Computed values

[r2SCAN ΔSCF on r2SCAN+rVV10 geometries] adsorbate-free Ru(0001), C atom (bonded to 3 H and C) of intact adsorbed RuCpEt(CO)2, coverage 0.99 per nm² (remark: not checked against measurements; at best metastable, as a reacted form is lower; the hole is probably overscreened in this small cell; a charge-transfer final state, so the main line may lie higher): core-level C 1s binding-energy shift (relative to C bonded to 3 H and C in gaseous RuCpEt(CO)2, after adding the adsorbate-free surface's work function) = -0.55 eV, final-state (screening) part of the C 1s shift (relative to C bonded to 3 H and C in gaseous RuCpEt(CO)2, after adding the adsorbate-free surface's work function) = -1.53 eV
[detailed balance with unit sticking on RPBE//rev-vdW-DF2] N2 adsorbed on the Co/Si-terminated CoSi2(110) surface (remark: the same calculation in rev-vdW-DF2 missed its lab check on binding energies): log10 of the desorption rate constant in s⁻¹ at 200 °C = 12.8, log10 of the desorption rate constant in s⁻¹ at 300 °C = 13.2, log10 of the desorption rate constant in s⁻¹ at 400 °C = 13.5
[ωB97M-V/C-PCM//B3LYP-D4] attack of HF2⁻ in water that cleaves the Ga–N bond of [Ga(OH)3–NH2]⁻ (an anionic cluster modeling GaN in an alkaline environment), 3 further explicit waters, etchant at 1 mol/L, a path on which the metal first binds the new group (remark: this method missed its lab check; the change with temperature is unreliable; continuum solvation is poor at so high a charge; the metal has fewer neighbors than in many solids, so may react far more easily than its film; the metal may hold too few waters; ωB97M-V's barriers on metals are below measured ones): lg(k/s⁻¹) per bond from Eyring theory at 80 °C and c(etchant) = 1 mol/L = 11.3
[transition-state theory on HSE06-D3(BJ)//r2SCAN+rVV10] otherwise H-covered 4H-SiC(11-20), reaction SiHCl3(g) → SiHCl2* + Cl* (dissociative adsorption; SiHCl2 goes to the C atom and Cl to the Si atom) at two bonded surface atoms (bare Si and bare C), 1.07 nm² cell (remark: r2SCAN+rVV10 missed its lab check on barriers): log rate (base 10, s⁻¹ per free site) with the gas at 1 Torr as the initial state, at 1100 °C = 3.3, log rate (base 10, s⁻¹ per free site) with the gas at 1 Torr as the initial state, at 1350 °C = 3.0, log rate (base 10, s⁻¹ per free site) with the gas at 1 Torr as the initial state, at 1600 °C = 2.9
[PBEsol on r2SCAN+rVV10 geometries] freestanding Hf0.5Zr0.5O2 membrane with (001) faces and 6 cation layers, derived from the tetragonal P42/nmc polymorph, indexed on a 3.6 × 3.6 × 5.2 Å cell, Hf and Zr in alternate planes, with 3 H2O taken up on each face per 26 Å² cell (remark: not checked against measurements; the film left that phase as it relaxed, and what it became depends on the search; some molecules are loosely bound and turn easily; sensitive to the arrangement of H): absolute difference in E_vac between the top and bottom surfaces = 0.00 eV
[PBEsol on rescaled r2SCAN geometries] RuAl (Pm-3m), free-standing 2.95 nm thick (110) film, 14 atomic layers, 300 K, current along [1-10] (remark: not checked against measurements; functionals differ widely on its moments): ballistic conductance divided by width (Gb/W) = 35.3 G₀/nm, ballistic conductance per unit cross-sectional area = 0.929 ×10¹⁵ S/m², ratio of ballistic conductance per cross-sectional area to that of the bulk = 0.678, fraction of bulk conductivity at the same constant scattering time = 0.554
[rev-vdW-DF2//r2SCAN+rVV10] (2×1)-reconstructed Si(100) carrying one F on every dimer atom, etch step (*Ge)2SiF2 → the surface without it + SiF2(g) (SiF2 leaving; once the site has reacted with 1 F2; Ge in place of two of the site's Si neighbours), 1.18 nm² cell (remark: not checked against measurements): ΔE_rxn (to adsorbed products) = 1.76 eV
[LAK on r2SCAN geometries] InGaZnO4 (amorphous), O atom (bonded to 1 In, 2 Ga and 1 Zn; 3.24 Å from the defect) at interstitial H (charge -1; as a hydroxyl; nearest metals Ga at 2.3 Å, Ga at 2.4 Å, Ga at 2.7 Å, Zn at 2.7 Å and Zn at 2.7 Å) (remark: such values missed their lab check; a learned potential made the glass; the structure isn't a minimum in HSE06; it may ionize in a larger cell; metals trap two of the electrons, and in HSE06 such forms are almost never as stable as charge +1; includes a lasting rearrangement of the glass): C_Q (e²qQ/h) of ¹⁷O = 1.87 MHz
[ωB97M-V/SMD//B3LYP-D4] the third transition state in the aqueous cleavage of the Si-C bond of SiF3-CH2SiH3 (a cluster model of SiC or SiCO) by water, 3 further explicit waters, in pure water, associative path; at this point: Si-C breaks and H transfer: WBI(Si–C_leaving) = 0.49, IAO partial charge of the central Si = 1.98 e, IAO atomic charge on the departing C atom = -1.10 e
[HSE06 ΔSCF on r2SCAN+rVV10 geometries] hydroxylated monoclinic ZrO2(-111) surface (4.5 bridging OH/nm²), surface O atom (bonded to 3 Zr, and to Hf of the adsorbate; 0.9 Å below the adsorbate-free surface's top heavy atom) beside the adsorbed product of the step O-H* + Hf(NMe2)4 → O-Hf(NMe2)3* + HNMe2, coverage 0.75 per nm² (remark: its lab check passed, but had no case like this; the product may have lower forms): EB(O 1s) (adsorbate-free surface E_vac = 0, calibrated to one experimental line) = 534.64 eV, O 1s CLS relative to the substrate component = 0.00 eV
[LAK] monoclinic Rh3Te4 (C2/m, #12), r2SCAN structure, axes b < c < a: ratio λ/⟨σ⟩ of mean free path to direction-averaged conductivity (constant λ) = 21.4 ×10⁻¹⁶ Ω m²
[harmonic transition-state theory on optB88-vdW//rev-vdW-DF2] the reaction AlI* + H* → Al* + HI* on Al-terminated Al3Ta(110) (remark: the same calculation in rev-vdW-DF2 missed its lab check on barriers; probably too high; only an estimate, as no saddle converged): log10(k_rev/s⁻¹) at 300 °C, per site at unit coverages = 13.1
[RPBE] fcc Ir(111) / Ti-terminated C49 TiSi2(010) junction, listed from the bottom up, matched at 12:6 surface cells, strained by up to 2.1%, each crystal's close-packed rows turned from the last one's by 14° (remark: the same calculation in r2SCAN missed its lab check; an idealized interface): work of adhesion between the lower Ir and the upper TiSi2 = 3.60 J m⁻²
[hybrid DFT (HSE06)] GaN, As_N-Va_Ga associate, charge -2, spin 1/2, about Cs symmetry, nucleus: Ga with 4 N at 1.87 to 1.98 Å, 3.09 Å from the atom with the most spin, mean of 3 alike: nuclear quadrupole coupling constant (NQCC) of gallium-69 = -24.7 MHz, asymmetry parameter of the electric-field-gradient (EFG) tensor = 0.11, Voronoi spin population of the atom = -0.002 electrons, s-orbital spin population in the atom's PAW sphere = -0.001 electrons, Np↑ − Np↓ in the atom's PAW sphere = -0.001 electrons, d-orbital spin population in the atom's PAW sphere = 0.001 electrons
[ωB97X-D3(BJ)] gaseous Zr(NH2NH)Cl3: electric dipole moment = 5.54 D
[DFT (LDA)] two-layer stack of ZrSe2 over GaSe in parallel orientation with interlayer slip from AbbA BcA to AbbA CaB, sites lettered from the bottom, anions in capitals, strained to a common lattice (remark: not checked against measurements): peak interlayer shear stress (out of AbbA BcA stacking) = 451 MPa